Calculated properties

tetragonal W₂PdPtNi₂ [#99] by LAK (remark: doubtful: it includes the strain energy of another functional's geometry) -> E_f 0.12 eV atom⁻¹
monoclinic Pb₃Sn₃S₄Se₂ [#12] by PET-MAD-S 1.6 (machine-learned potential) -> E_f -0.55 eV atom⁻¹